DFT-r2SCAN run on Cu2IrGa (space group P4/mmm, no. 123) finished: electronic DOS at the Fermi energy = 0.25 per eV per atom
r²SCAN+U run on RbIn2NpI6 (space group R3, no. 146) finished: mean Bader atomic volume of rubidium = 30.8 Å3, mean Bader atomic volume of indium = 34.2 Å3, mean Bader atomic volume of neptunium = 24.1 Å3, mean Bader atomic volume of iodine = 55.9 Å3
DFT-r2SCAN run on Cd2Ge3O8 (space group C2/m, no. 12) finished: mean Bader atomic volume of cadmium = 15.0 Å3, mean Bader atomic volume of germanium = 6.2 Å3, mean Bader atomic volume of oxygen = 12.4 Å3
r²SCAN+rVV10 shifted to the HSE06 gap run on C12H12Cl4N2O2U (space group P-1) finished: direct absorption onset at α = 1 μm⁻¹ = 3.12 eV, theoretical onset–gap separation (E_onset − E_gap) = 0.00 eV, direct absorption onset at α = 10 μm⁻¹ = 3.12 eV, absorption coefficient at 589 nm from direct transitions = 0.00 per μm, limiting efficiency of a 0.5-micrometre-thick solar cell based on the direct absorption spectrum = 3.3 %
DFT-r2SCAN run on Ca5Mg4Ga (space group P4/mmm, no. 123) finished: plasma frequency ωp = 4.85 eV, vF,rms = 6.10 ×10⁵ m/s, ρ0λ product = 13.8 ×10⁻¹⁶ Ω m², ħω_p,min = 4.49 eV, ωp,max = 5.02 eV, figure of merit ρλ along the optimal transport axis = 13.1 ×10⁻¹⁶ Ω m²
DFT-r2SCAN run on YIrSn2 (space group Cmcm, no. 63) finished: G-modulus = 36.6 GPa, Young's modulus = 98.5 GPa, Poisson's ratio = 0.35, volumetric mass density = 9.85 g/cc, inverse volume compressibility = 104 GPa, universal anisotropy index A^U = 1.4
DFT-r2SCAN run on Rb2CuRhF6 (space group Fm-3m, no. 225) finished: volume = 14.3 Å3/atom
DFT-r2SCAN run on DyRu2Si2 (space group I4/mmm, no. 139) finished: Fermi-level DOS projected onto Dy 5d orbitals (per eV per Dy atom) = 0.53, Fermi-level DOS projected onto Ru 4d orbitals (per eV per Ru atom) = 0.48, Fermi-level DOS projected onto Si 3p orbitals (per eV per Si atom) = 0.17
DFT-r2SCAN run on Ba2Mg6PdGa (space group R-3m, no. 166) finished: σ_abs/V for a small spherical nanoparticle in water at λ = 400–700 nm = 20 μm²/μm³, σ_abs/V for a small spherical nanoparticle in water at λ = 700–1350 nm = 5.1 μm²/μm³
DFT-r2SCAN run on Cu3Ni3Te8 (space group R-3m, no. 166) finished: per-atom electron population of the occupied Te(5p) states = 4.4, occupied Te 5p band centre relative to EF = -3.50 eV
r²SCAN shifted to the HSE06 gap run on Ag4SiP8 (space group I41/a, no. 88) finished: theoretical onset–gap separation (E_onset − E_gap) = 0.31 eV, direct absorption onset at α = 10 μm⁻¹ = 2.25 eV, absorption coefficient at 589 nm from direct transitions = 5.0 per μm, limiting efficiency of a 0.5-micrometre-thick solar cell based on the direct absorption spectrum = 19.1 %
DFT-r2SCAN run on La8Cu2Al (space group C2/m, no. 12) finished: imaginary part of the dielectric constant due to interband transitions at 0.5 eV = 100, imaginary part of the dielectric constant due to interband transitions at 0.75 eV = 71, imaginary part of the dielectric constant due to interband transitions at 1 eV = 52, imaginary part of the dielectric constant due to interband transitions at 1.25 eV = 42, imaginary part of the dielectric constant due to interband transitions at 1.5 eV = 34, imaginary part of the dielectric constant due to interband transitions at 2 eV = 23
DFT-r2SCAN run on Ca4ZrTa3N8 (space group R-3m, no. 166) finished: unscreened free-carrier plasma energy ħω_p = 4.71 eV, lowest bare plasma energy over all polarisations = 3.85 eV, lowest bulk plasmon energy = 1.79 eV, width Δ(ħω) of the transparency band above the plasmon = 0.00 eV, total solar absorptance of an opaque surface = 53 %, daylight transmission at 10 nm thickness = 73 %
r²SCAN+rVV10 run on CeP2S6 (space group P42/m, no. 84) finished: principal component of the electric field gradient at the cerium site = 8.38 ×10²¹ V/m², cerium electric field gradient (EFG) asymmetry parameter = 0.00, principal component of the electric field gradient at the phosphorus site = 1.08 ×10²¹ V/m², phosphorus electric field gradient (EFG) asymmetry parameter = 0.03
r²SCAN+U run on Zn2CoF6 (space group C2/c, no. 15) finished: bulk modulus divided by modulus of rigidity = 2.74, longitudinal sound velocity = 4.62 km/s, transverse acoustic velocity = 2.29 km/s, average sound velocity = 2.57 km/s, Debye temperature = 339 K, theoretical minimum κL = 1.0 W/m-K
DFT-HSE06 run on Pu3TeBr7 (space group P3m1, no. 156) finished: theoretical electronic band gap = 2.61 eV